Calculated properties

When monoclinic FeSn3O2F10 (No. 12) is calculated with PBE+U, the ΔHf is -2.53 eV per atom.